DFT results

- LiUBr$_{6}$ (space group C2/c): r²SCAN+rVV10 distance to the next valence band of its spin 0.45 eV
- Rb2GeOTeSe (space group C2/m): r²SCAN+rVV10 quadrupole coupling size (O) 6.01 MHz, highest NQR line (O) 1.64 MHz, field gradient Vzz (Te) 65.0 ×10²¹ V/m², field gradient's asymmetry (Te) 0.00, field gradient Vzz (Se) 35.8 ×10²¹ V/m², field gradient's asymmetry (Se) 0.17
- CsMnP (space group P4/nmm): r²SCAN+rVV10 bulk modulus 25 GPa
- Ta$_{2}$Si (space group Pnma): r²SCAN nearest neighbours (Ta–Si) 2.54 Å
- Sc$_{6}$BiSb$_{2}$Te$_{3}$ (space group C2/m): r²SCAN+rVV10 mean Bader charge (Sc) 1.55 e, mean Bader charge (Bi) -1.58 e, mean Bader charge (Sb) -1.74 e, mean Bader charge (Te) -1.42 e
- La$_{4}$IrPt$_{3}$ (space group Pmm2): r²SCAN elastic constant (C44) 37.0 GPa, elastic constant (C55) 16.1 GPa, elastic constant (C66) 29.4 GPa
- KTlS4 (space group P1): r²SCAN + spin-orbit coupling valence spin splitting 13 meV, valence spin splitting coefficient α 0.43 eV Å, conduction spin splitting 52 meV, conduction spin splitting coefficient α 0.86 eV Å
- Mg$_{5}$Ir$_{4}$Sn (space group C2/m): r²SCAN volume 15.9 Å³ per atom